formula & symmetry & theory & enthalpy of formation [eV atom⁻¹] \\
\hline
K3O8P2Sm & #11 & r²SCAN0 & -2.88 \\